[r2SCAN+rVV10+SOC] Ti3Ru2Pt(101) slab [P4/mmm, #123], 5.9 Å thick film: electronic density of states near the Fermi level (within about 0.2 eV) = 0.736 states/eV per atom
[DFT (r2SCAN)] FeCoNi3(11-20) slab [R3m, #160], 6.1 Å thick film: electronic density of states near the Fermi level (within about 0.2 eV) = 0.854 states/eV per atom, spin polarization P close to the Fermi level = -67.93 %, maximum atom-resolved spin moment = 3.264 μB
[hybrid DFT (HSE06)] L12 Pt3In(111) slab, 11.5 Å thick film: electronic density of states near the Fermi level (within about 0.2 eV) = 0.529 states/eV per atom
[OFR2] Sc3Pd2In3(10-10) slab [P-62m, #189], 19.2 Å thick film: electronic density of states near the Fermi level (within about 0.2 eV) = 0.695 states/eV per atom
[DFT (r2SCAN)] Sc2O(100) slab [I4_1/amd, #141], 10.9 Å thick film: electronic density of states near the Fermi level (within about 0.2 eV) = 0.706 states/eV per atom
[DFT (r2SCAN)] ScSnTe(001) slab [P4/nmm, #129], 8.8 Å thick film: electronic density of states near the Fermi level (within about 0.2 eV) = 0.741 states/eV per atom
[DFT (r2SCAN)] TiMoAlC(11-20) slab [P6_3mc, #186], 4.5 Å thick film: electronic density of states near the Fermi level (within about 0.2 eV) = 0.483 states/eV per atom
[rVV10] B2 VRu [Pm-3m, #221]: electronic density of states near the Fermi level (within about 0.2 eV) = 1.663 states/eV per atom, mean Fermi velocity ⟨v_F⟩ = 3.024 10⁵ m/s
[AM05] Pt2Pd2Ni5 [C2/m]: electronic density of states near the Fermi level (within about 0.2 eV) = 1.648 states/eV per atom, spin polarization P close to the Fermi level = -68.78 %, maximum atom-resolved spin moment = 0.786 μB
[hybrid DFT (HSE06)] Nb3C2(0001) slab [R-3c, #167], 15.0 Å thick film: electronic density of states near the Fermi level (within about 0.2 eV) = 0.320 states/eV per atom
[DFT (PBEsol)] CrB-type YGe(100) slab, 4.2 Å thick film: electronic density of states near the Fermi level (within about 0.2 eV) = 0.627 states/eV per atom
[DFT (PBEsol)] BaNi2Si [Pmmn, #59]: electronic density of states near the Fermi level (within about 0.2 eV) = 0.471 states/eV per atom, G_H = 24.97 GPa, VRH Young's modulus = 66.91 GPa, Poisson's ratio ν_H in the Hill approximation = 0.340, aggregate compressional wave velocity V_P = 4.104 km s⁻¹, aggregate shear-wave velocity V_S = 2.021 km s⁻¹
[DFT (PBEsol)] CaYS2, (110)-cut slab, ~11 Å slab cut parallel to {100} of the cubic parent structure, with Sr occupying the outermost Ca sites: electronic density of states near the Fermi level (within about 0.2 eV) = 0.292 states/eV per atom
[rMS-RPBEl] LiMgPtSb(110) slab [F-43m, #216], 9.1 Å thick film: electronic density of states near the Fermi level (within about 0.2 eV) = 0.145 states/eV per atom
[DFT (PBEsol)] Hf2TaMoSi2(100) slab [Pmn2_1, #31], 7.0 Å thick film: electronic density of states near the Fermi level (within about 0.2 eV) = 0.708 states/eV per atom
[r2SCAN+D3(BJ)] BaCu2P2(100) slab [P4/nmm, #129], 8.5 Å thick film: electronic density of states near the Fermi level (within about 0.2 eV) = 0.418 states/eV per atom
[hybrid DFT (HSE06)] Sc5As4Se [Immm]: electronic density of states near the Fermi level (within about 0.2 eV) = 0.173 states/eV per atom
[optB88-vdW] ZrTe2(100) slab [C2/m, #12], 9.5 Å thick film: electronic density of states near the Fermi level (within about 0.2 eV) = 0.427 states/eV per atom
[DFT (PBEsol)] Ti6Ga2C [Fm-3m], (111) surface, 14.0 Å film: electronic density of states near the Fermi level (within about 0.2 eV) = 1.350 states/eV per atom, maximum atom-resolved spin moment = 0.394 μB
[DFT (r2SCAN)] MoCr8, (101) film, about 8 Å thick ({310} on the underlying cubic axes): electronic density of states near the Fermi level (within about 0.2 eV) = 0.958 states/eV per atom
[WC] CoPd(10-10) slab [P-3m1, #164], 6.8 Å thick film: electronic density of states near the Fermi level (within about 0.2 eV) = 1.388 states/eV per atom, spin polarization P close to the Fermi level = -51.93 %, maximum atom-resolved spin moment = 1.933 μB
[DFT-LDA] ScAsTe [P4/nmm], (100) surface, 5.8 Å film: electronic density of states near the Fermi level (within about 0.2 eV) = 0.661 states/eV per atom
[hybrid DFT (HSE06)] LaRhGe [P6_3/mmc, #194]: electronic density of states near the Fermi level (within about 0.2 eV) = 0.755 states/eV per atom
[DFT (r2SCAN)] CaIr2B2, (010)-cut slab, t ≈ 9 Å, outermost Ca atoms replaced with Sr: electronic density of states near the Fermi level (within about 0.2 eV) = 0.384 states/eV per atom